Calculations on Mg2SSe (P-4m2) (+3.6% biaxial strain in the (001) plane, other dimensions held) with r²SCAN yield a strain energy per atom of 21.44 meV per atom and an avg. in-plane stress (+ = tension) of 3.699 GPa.
Calculations on MgPt3N3F3 (Pm) (-1% biaxial strain in the (001) plane) with PET-MAD-S 1.6 (machine-learned potential) yield a strain energy per atom of 3.296 meV per atom and an avg. in-plane stress (+ = tension) of -3.920 GPa.
With CHGNet 0.3.0 (machine-learned potential), we obtain for alpha-disodium molybdate (+2% biaxial strain in the (001) plane) a strain energy per atom of 2.741 meV per atom and an avg. in-plane stress (+ = tension) of 1.454 GPa.
With PET-OMat-S+D3(BJ) (machine-learned potential), we obtain for CdZnS2 (P3m1) (-1.2% biaxial strain in the (0001) plane) a strain energy per atom of 2.206 meV per atom and an avg. in-plane stress (+ = tension) of -1.369 GPa.